a-In-Ga-O (cation ratio In:Ga = 1:5), O atom (of those within 4 Å) whose 1s level changes most at an O vacancy (charge 0) | r²SCAN with half a core hole (remark: such values missed their lab check; a learned potential made the glass; some sites include a lasting rearrangement of the glass) | ⟨E_onset⟩ of the O K edge (mean of 32 sites, σ_abs = 0.25 Mb, broadening 1 eV, aligned to exp. ZnO peak) 532.08 eV | photon energy at which the O K-edge absorption cross-section rises to 0.25 Mb (lowest of 32 sites, 1 eV broadening, calibrated on the experimental ZnO peak) 531.11 eV | upper end of the range of oxygen K-edge onsets across 32 sites (defined at 0.25 Mb, 1 eV spectral broadening, energy axis calibrated with the measured ZnO peak) 533.06 eV | 1σ spread in the O K-edge onset energy across 32 sites 0.55 eV | onset energy E_onset of the O K absorption edge at 0.25 Mb (average of the 4 sites with a first coordination shell of 2 Ga, 1 eV broadening, calibrated against the measured ZnO peak) 531.68 eV | onset energy E_onset of the O K absorption edge at 0.25 Mb (average of the 15 sites with a first coordination shell of 3 Ga, 1 eV broadening, calibrated against the measured ZnO peak) 532.31 eV
a-In-Ga-O (cation ratio In:Ga = 1:2), hydroxyl's O at interstitial H (charge +1) | r²SCAN with a full core hole (remark: such values missed their lab check; a learned potential made the glass; some sites aren't minima in HSE06; some sites include a lasting rearrangement of the glass) | ⟨E_onset⟩ of the O K edge (mean of 32 sites, σ_abs = 0.25 Mb, broadening 1 eV, aligned to exp. ZnO peak) 533.73 eV | photon energy at which the O K-edge absorption cross-section rises to 0.25 Mb (lowest of 32 sites, 1 eV broadening, calibrated on the experimental ZnO peak) 533.07 eV | upper end of the range of oxygen K-edge onsets across 32 sites (defined at 0.25 Mb, 1 eV spectral broadening, energy axis calibrated with the measured ZnO peak) 534.59 eV | 1σ spread in the O K-edge onset energy across 32 sites 0.42 eV | onset energy E_onset of the O K absorption edge at 0.25 Mb (average of the 7 sites with a first coordination shell of 2 Ga, 1 eV broadening, calibrated against the measured ZnO peak) 534.20 eV | average O K-edge XAS onset for the 7 atoms with 2 In and 1 Ga nearest neighbors (σ_abs = 0.25 Mb, 1 eV broadening, calibrated against the measured peak of ZnO) 533.52 eV
amorphous In-Ga-Zn-O (In:Ga:Zn = 1:3:6), O atom (neighbours Ga at 1.81 Å (which has 4 O), Zn at 1.90 Å (4 O), Zn at 1.97 Å (4 O); 2.46 Å from the defect) at an O vacancy (charge 0; the missing O was bonded to 2 Ga and 2 Zn; nearest metals Ga at 1.5 Å, Zn at 1.6 Å, Zn at 2.3 Å, Ga at 2.7 Å and Ga at 3.5 Å), broadening of 1 eV, energy axis shifted so the ZnO peak matches experiment | LAK with a full core hole on r²SCAN geometries (remark: such values missed their lab check; a learned potential made the glass) | O K-edge XANES onset energy at σ = 0.25 Mb 531.77 eV | O K-edge XAS intensity-weighted average energy (IWAE, 528–548 eV) 538.55 eV | E_peak (O K-edge XAS, peak 1 of 4) 532.7 eV | O K-edge absorption peak energy (2nd of 4 peaks) 535.2 eV | energy position of peak 3 of 4 in the O K-edge absorption spectrum 536.7 eV | photon energy of the 4th of 4 absorption maxima at the oxygen K edge 543.1 eV
a-In-Ga-O (cation ratio In:Ga = 2:1), O atom (neighbours In at 2.06 Å (which has 5 O), In at 2.11 Å (5 O), In at 2.15 Å (5 O)), pristine, quenched model 6, 1 eV broadening, energies calibrated against the measured ZnO peak | r²SCAN with a full core hole (remark: such values missed their lab check; a learned potential made the glass) | O K-edge XANES onset energy at σ = 0.25 Mb 531.15 eV | O K-edge XAS intensity-weighted average energy (IWAE, 528–548 eV) 538.16 eV | E_peak (O K-edge XAS, peak 1 of 2) 532.8 eV | O K-edge absorption peak energy (2nd of 2 peaks) 537.9 eV
amorphous In-Ga-Zn oxide (In:Ga:Zn = 3:1:1), O atom (neighbours Zn at 2.12 Å (which has 5 O), In at 2.12 Å (6 O), In at 2.13 Å (6 O), Zn at 2.14 Å (6 O)), defect-free, quenched sample 8, 1 eV broadening, energy scale calibrated to ZnO's measured peak | r²SCAN with half a core hole (remark: such values missed their lab check; a learned potential made the glass) | O K-edge XANES onset energy at σ = 0.25 Mb 531.13 eV | O K-edge XAS intensity-weighted average energy (IWAE, 528–548 eV) 538.63 eV | E_peak (O K-edge XAS, peak 1 of 2) 533.1 eV | O K-edge absorption peak energy (2nd of 2 peaks) 539.5 eV
a-In-Zn-O (cation ratio In:Zn = 5:1), O atom (neighbours In at 2.10 Å (which has 5 O), In at 2.14 Å (5 O), In at 2.20 Å (5 O), In at 2.55 Å (7 O)), pristine, quenched model 3, 1 eV broadening, energies calibrated against the measured ZnO peak | LAK with a full core hole on r²SCAN geometries (remark: such values missed their lab check; a learned potential made the glass) | O K-edge XANES onset energy at σ = 0.25 Mb 531.55 eV | O K-edge XAS intensity-weighted average energy (IWAE, 528–548 eV) 537.84 eV | E_peak (O K-edge XAS, peak 1 of 2) 533.1 eV | O K-edge absorption peak energy (2nd of 2 peaks) 537.7 eV
amorphous InGaZnO4 of low density (5.53 g/cm³), O atom (neighbours Ga at 1.82 Å (which has 4 O), Ga at 1.89 Å (4 O), Zn at 1.97 Å (4 O)), defect-free, quenched sample 7, 1 eV broadening, energy scale calibrated to ZnO's measured peak | r²SCAN with half a core hole (remark: such values missed their lab check; a learned potential made the glass) | O K-edge XANES onset energy at σ = 0.25 Mb 532.79 eV | O K-edge XAS intensity-weighted average energy (IWAE, 528–548 eV) 538.96 eV | O K-edge XAS peak position (only peak) 535.6 eV
amorphous In-Ga-Zn-O (In:Ga:Zn = 10:1:1), O atom (neighbours In at 2.05 Å (which has 4 O), Zn at 2.08 Å (5 O), In at 2.20 Å (6 O), In at 2.26 Å (6 O); 1.77 Å from the defect) at an O vacancy (charge +2; the missing O was bonded to 4 In; nearest metals In at 2.0 Å, In at 2.2 Å, In at 2.3 Å, In at 2.3 Å and Ga at 3.4 Å), broadening of 1 eV, energy axis shifted so the ZnO peak matches experiment | LAK with a full core hole on r²SCAN geometries (remark: such values missed their lab check; a learned potential made the glass) | O K-edge XANES onset energy at σ = 0.25 Mb 531.27 eV | O K-edge XAS intensity-weighted average energy (IWAE, 528–548 eV) 538.24 eV | E_peak (O K-edge XAS, peak 1 of 3) 533.8 eV | O K-edge absorption peak energy (2nd of 3 peaks) 537.6 eV | energy position of peak 3 of 3 in the O K-edge absorption spectrum 547.3 eV
a-In-Zn-O (cation ratio In:Zn = 1:2), O atom (neighbours Zn at 1.93 Å (which has 4 O), Zn at 1.97 Å (4 O), Zn at 1.97 Å (4 O), In at 2.20 Å (5 O); 2.74 Å from the defect) at an O vacancy (charge 0; the missing O was bonded to 2 In and 2 Zn; nearest metals Zn at 1.7 Å, In at 2.1 Å, In at 2.1 Å, Zn at 2.7 Å and Zn at 3.3 Å), broadening of 1 eV, energy axis shifted so the ZnO peak matches experiment | r²SCAN with a full core hole (remark: such values missed their lab check; a learned potential made the glass; it may ionize in a larger cell) | O K-edge XANES onset energy at σ = 0.25 Mb 531.64 eV | O K-edge XAS intensity-weighted average energy (IWAE, 528–548 eV) 538.68 eV | E_peak (O K-edge XAS, peak 1 of 4) 536.0 eV | O K-edge absorption peak energy (2nd of 4 peaks) 537.4 eV | energy position of peak 3 of 4 in the O K-edge absorption spectrum 544.2 eV | photon energy of the 4th of 4 absorption maxima at the oxygen K edge 546.8 eV
amorphous In-Ga-Zn oxide (In:Ga:Zn = 4:2:3), O atom (of a hydroxyl; neighbours In at 2.17 Å (which has 5 O), In at 2.32 Å (6 O), In at 2.34 Å (6 O); H at 0.974 Å; 0.97 Å from the defect) at interstitial H (charge +1; as a hydroxyl; nearest metals Zn at 2.4 Å, In at 2.4 Å, In at 2.7 Å, In at 2.8 Å and In at 3.0 Å), 1 eV broadening, energy scale calibrated to ZnO's measured peak | r²SCAN with a full core hole (remark: such values missed their lab check; a learned potential made the glass) | O K-edge XANES onset energy at σ = 0.25 Mb 533.21 eV | O K-edge XAS intensity-weighted average energy (IWAE, 528–548 eV) 539.51 eV | E_peak (O K-edge XAS, peak 1 of 4) 534.7 eV | O K-edge absorption peak energy (2nd of 4 peaks) 538.9 eV | energy position of peak 3 of 4 in the O K-edge absorption spectrum 541.9 eV | photon energy of the 4th of 4 absorption maxima at the oxygen K edge 546.6 eV
a-Ga-Zn-O (cation ratio Ga:Zn = 1:5), O atom (neighbours Zn at 1.84 Å (which has 4 O), Zn at 1.92 Å (4 O), Zn at 1.92 Å (4 O)), pristine, quenched model 4, 1 eV broadening, energies calibrated against the measured ZnO peak | r²SCAN with half a core hole (remark: such values missed their lab check; a learned potential made the glass) | O K-edge XANES onset energy at σ = 0.25 Mb 531.62 eV | O K-edge XAS intensity-weighted average energy (IWAE, 528–548 eV) 538.89 eV | E_peak (O K-edge XAS, peak 1 of 5) 533.8 eV | O K-edge absorption peak energy (2nd of 5 peaks) 536.4 eV | energy position of peak 3 of 5 in the O K-edge absorption spectrum 537.8 eV | photon energy of the 4th of 5 absorption maxima at the oxygen K edge 542.8 eV
Ga2O3 (amorphous), O atom (neighbours Ga at 1.83 Å (which has 4 O), Ga at 1.94 Å (5 O), Ga at 2.09 Å (5 O); 1.63 Å from the defect) at an O vacancy (charge +2; the missing O was bonded to 3 Ga; nearest metals Ga at 1.9 Å, Ga at 1.9 Å, Ga at 2.0 Å, Ga at 3.1 Å and Ga at 3.2 Å), broadening of 1 eV, energy axis shifted so the ZnO peak matches experiment | r²SCAN with half a core hole (remark: such values missed their lab check; a learned potential made the glass) | O K-edge XANES onset energy at σ = 0.25 Mb 533.01 eV | O K-edge XAS intensity-weighted average energy (IWAE, 528–548 eV) 539.00 eV | E_peak (O K-edge XAS, peak 1 of 2) 534.9 eV | O K-edge absorption peak energy (2nd of 2 peaks) 543.8 eV
a-In-Zn-O (cation ratio In:Zn = 1:5), O atom (neighbours Zn at 1.94 Å (which has 4 O), Zn at 1.95 Å (4 O), In at 2.11 Å (5 O); 3.9 Å from the defect) at an O vacancy (charge 0; the missing O was bonded to 1 In and 3 Zn; nearest metals Zn at 1.6 Å, Zn at 2.1 Å, Zn at 2.3 Å, In at 2.6 Å and Zn at 3.3 Å), broadening of 1 eV, energy axis shifted so the ZnO peak matches experiment | r²SCAN with a full core hole (remark: such values missed their lab check; a learned potential made the glass) | O K-edge XANES onset energy at σ = 0.25 Mb 531.11 eV | O K-edge XAS intensity-weighted average energy (IWAE, 528–548 eV) 538.46 eV | E_peak (O K-edge XAS, peak 1 of 3) 534.5 eV | O K-edge absorption peak energy (2nd of 3 peaks) 537.7 eV | energy position of peak 3 of 3 in the O K-edge absorption spectrum 543.4 eV
amorphous In-Ga-Zn-O (In:Ga:Zn = 1:2:1), O atom (neighbours Ga at 1.83 Å (which has 4 O), Ga at 1.95 Å (6 O), Zn at 1.98 Å (5 O)), pristine, quenched model 8, 1 eV broadening, energies calibrated against the measured ZnO peak | r²SCAN with a full core hole (remark: such values missed their lab check; a learned potential made the glass) | O K-edge XANES onset energy at σ = 0.25 Mb 531.66 eV | O K-edge XAS intensity-weighted average energy (IWAE, 528–548 eV) 538.95 eV | E_peak (O K-edge XAS, peak 1 of 3) 535.0 eV | O K-edge absorption peak energy (2nd of 3 peaks) 539.5 eV | energy position of peak 3 of 3 in the O K-edge absorption spectrum 547.4 eV
amorphous In2O3, O atom (neighbours In at 2.15 Å (which has 5 O), In at 2.16 Å (6 O), In at 2.18 Å (6 O), In at 2.42 Å (5 O); 2.75 Å from the defect) at an O vacancy (charge 0; the missing O was bonded to 4 In; nearest metals In at 1.8 Å, In at 1.9 Å, In at 2.2 Å, In at 2.9 Å and In at 3.5 Å), 1 eV broadening, energy scale calibrated to ZnO's measured peak | LAK with a full core hole on r²SCAN geometries (remark: such values missed their lab check; a learned potential made the glass; it may ionize in a larger cell) | O K-edge XANES onset energy at σ = 0.25 Mb 531.35 eV | O K-edge XAS intensity-weighted average energy (IWAE, 528–548 eV) 538.18 eV | E_peak (O K-edge XAS, peak 1 of 4) 533.1 eV | O K-edge absorption peak energy (2nd of 4 peaks) 535.4 eV | energy position of peak 3 of 4 in the O K-edge absorption spectrum 538.7 eV | photon energy of the 4th of 4 absorption maxima at the oxygen K edge 543.7 eV
a-In-Zn-O (cation ratio In:Zn = 2:1), O atom (neighbours In at 2.07 Å (which has 5 O), In at 2.12 Å (5 O), In at 2.16 Å (5 O)), pristine, quenched model 7, 1 eV broadening, energies calibrated against the measured ZnO peak | r²SCAN with half a core hole (remark: such values missed their lab check; a learned potential made the glass) | O K-edge XANES onset energy at σ = 0.25 Mb 531.25 eV | O K-edge XAS intensity-weighted average energy (IWAE, 528–548 eV) 538.07 eV | E_peak (O K-edge XAS, peak 1 of 5) 533.1 eV | O K-edge absorption peak energy (2nd of 5 peaks) 535.4 eV | energy position of peak 3 of 5 in the O K-edge absorption spectrum 537.2 eV | photon energy of the 4th of 5 absorption maxima at the oxygen K edge 539.9 eV
amorphous Ga-Zn oxide (Ga:Zn = 1:2), O atom (neighbours Zn at 1.97 Å (which has 4 O), Zn at 1.99 Å (4 O), Ga at 2.06 Å (5 O), Zn at 2.11 Å (5 O); 2.62 Å from the defect) at an O vacancy (charge +2; the missing O was bonded to 4 Zn; nearest metals Zn at 2.2 Å, Zn at 2.6 Å, Zn at 3.0 Å, Ga at 3.1 Å and Zn at 3.2 Å), 1 eV broadening, energy scale calibrated to ZnO's measured peak | r²SCAN with a full core hole (remark: such values missed their lab check; a learned potential made the glass) | O K-edge XANES onset energy at σ = 0.25 Mb 532.06 eV | O K-edge XAS intensity-weighted average energy (IWAE, 528–548 eV) 538.45 eV | E_peak (O K-edge XAS, peak 1 of 3) 534.2 eV | O K-edge absorption peak energy (2nd of 3 peaks) 538.5 eV | energy position of peak 3 of 3 in the O K-edge absorption spectrum 544.5 eV
amorphous In-Ga-Zn-O (In:Ga:Zn = 3:1:2), O atom (neighbours Zn at 1.92 Å (which has 4 O), Ga at 2.06 Å (5 O), In at 2.11 Å (6 O), In at 2.12 Å (6 O)), pristine, quenched model 7, 1 eV broadening, energies calibrated against the measured ZnO peak | LAK with a full core hole on r²SCAN geometries (remark: such values missed their lab check; a learned potential made the glass) | O K-edge XANES onset energy at σ = 0.25 Mb 532.11 eV | O K-edge XAS intensity-weighted average energy (IWAE, 528–548 eV) 538.93 eV | E_peak (O K-edge XAS, peak 1 of 3) 533.7 eV | O K-edge absorption peak energy (2nd of 3 peaks) 538.8 eV | energy position of peak 3 of 3 in the O K-edge absorption spectrum 546.0 eV
a-In-Zn-O (cation ratio In:Zn = 1:1), O atom (neighbours In at 2.01 Å (which has 4 O), In at 2.07 Å (6 O), In at 2.10 Å (6 O)), pristine, quenched model 7, 1 eV broadening, energies calibrated against the measured ZnO peak | r²SCAN with half a core hole (remark: such values missed their lab check; a learned potential made the glass) | O K-edge XANES onset energy at σ = 0.25 Mb 531.27 eV | O K-edge XAS intensity-weighted average energy (IWAE, 528–548 eV) 538.42 eV | E_peak (O K-edge XAS, peak 1 of 4) 534.7 eV | O K-edge absorption peak energy (2nd of 4 peaks) 536.7 eV | energy position of peak 3 of 4 in the O K-edge absorption spectrum 538.7 eV | photon energy of the 4th of 4 absorption maxima at the oxygen K edge 543.9 eV
a-In-Ga-O (cation ratio In:Ga = 3:1), hydroxyl's O at interstitial H (charge +1) | r²SCAN with a full core hole (remark: such values missed their lab check; a learned potential made the glass; some sites aren't minima in HSE06; some sites include a lasting rearrangement of the glass) | average O K-edge XAS onset for the 3 atoms with 1 In and 1 Ga nearest neighbors (σ_abs = 0.25 Mb, 1 eV broadening, calibrated against the measured peak of ZnO) 533.32 eV | O K-edge XAS centroid (528–548 eV, 1 eV broadening, calibrated to the measured ZnO peak, averaged over 33 sites) 539.30 eV | O K-edge XANES centroid energy (min. of 33 sites, range 528–548 eV, broadening 1 eV, calibrated to the expt. ZnO peak) 538.81 eV | O K-edge absorption centroid (528–548 eV, 1 eV broadening, calibrated to the measured ZnO peak, maximum over 33 sites) 540.26 eV | 1-standard-deviation spread in the center of gravity of the O K-edge absorption spectrum over 33 sites 0.32 eV | site-averaged O K-edge NEXAFS centroid for the 9 atoms with a first coordination shell of 2 In and 1 Ga (528–548 eV window, 1 eV broadening, calibrated to the experimental peak position of ZnO) 539.49 eV
amorphous In-Ga-Zn-O (In:Ga:Zn = 4:1:1), O atom (neighbours Zn at 1.97 Å (which has 4 O), In at 2.10 Å (6 O), In at 2.11 Å (6 O), In at 2.39 Å (6 O)), lower-energy rearrangement of defect-free quenched sample 7, with a broadening of 1 eV, photon energies calibrated to the peak measured for ZnO | LAK with a full core hole on r²SCAN geometries (remark: such values missed their lab check; a learned potential made the glass) | O K-edge XANES onset energy at σ = 0.25 Mb 531.38 eV | O K-edge XAS intensity-weighted average energy (IWAE, 528–548 eV) 538.61 eV | E_peak (O K-edge XAS, peak 1 of 2) 532.5 eV | O K-edge absorption peak energy (2nd of 2 peaks) 540.0 eV
amorphous In-Ga-Zn-O (In:Ga:Zn = 1:1:2), O atom (neighbours Ga at 1.89 Å (which has 4 O), Zn at 1.92 Å (4 O), In at 2.08 Å (5 O)), pristine, quenched model 5, 1 eV broadening, energies calibrated against the measured ZnO peak | r²SCAN with half a core hole (remark: such values missed their lab check; a learned potential made the glass) | O K-edge XANES onset energy at σ = 0.25 Mb 531.80 eV | O K-edge XAS intensity-weighted average energy (IWAE, 528–548 eV) 538.84 eV | E_peak (O K-edge XAS, peak 1 of 2) 534.9 eV | O K-edge absorption peak energy (2nd of 2 peaks) 537.4 eV
amorphous In-Ga-Zn oxide (In:Ga:Zn = 5:1:6), O atom (neighbours Zn at 1.94 Å (which has 4 O), Zn at 2.08 Å (5 O), In at 2.12 Å (6 O)), defect-free, quenched sample 7, 1 eV broadening, energy scale calibrated to ZnO's measured peak | LAK with a full core hole on r²SCAN geometries (remark: such values missed their lab check; a learned potential made the glass) | O K-edge XANES onset energy at σ = 0.25 Mb 531.52 eV | O K-edge XAS intensity-weighted average energy (IWAE, 528–548 eV) 538.24 eV | E_peak (O K-edge XAS, peak 1 of 4) 533.6 eV | O K-edge absorption peak energy (2nd of 4 peaks) 537.4 eV | energy position of peak 3 of 4 in the O K-edge absorption spectrum 539.7 eV | photon energy of the 4th of 4 absorption maxima at the oxygen K edge 546.9 eV
amorphous In-Ga-Zn-O (In:Ga:Zn = 2:1:1), random O atom, defectless | r²SCAN with half a core hole (remark: such values missed their lab check; a learned potential made the glass) | onset energy E_onset of the O K absorption edge at 0.25 Mb (average of the 6 sites with a first coordination shell of 3 In, 1 eV broadening, calibrated against the measured ZnO peak) 531.05 eV | average O K-edge XAS onset for the 7 atoms with 3 In and 1 Ga nearest neighbors (σ_abs = 0.25 Mb, 1 eV broadening, calibrated against the measured peak of ZnO) 531.94 eV | average O K-edge XAS onset for the 7 atoms with 3 In and 1 Zn nearest neighbors (σ_abs = 0.25 Mb, 1 eV broadening, calibrated against the measured peak of ZnO) 531.50 eV | onset energy E_onset of the O K absorption edge at 0.25 Mb (average of the 7 sites with a first coordination shell of 4 In, 1 eV broadening, calibrated against the measured ZnO peak) 531.38 eV | average O K-edge XAS onset for the 6 atoms with 1 In and 2 Ga nearest neighbors (σ_abs = 0.25 Mb, 1 eV broadening, calibrated against the measured peak of ZnO) 532.34 eV | onset energy E_onset of the O K absorption edge at 0.25 Mb (average of the 4 sites with a first coordination shell of 1 In, 2 Ga and 1 Zn, 1 eV broadening, calibrated against the measured ZnO peak) 532.51 eV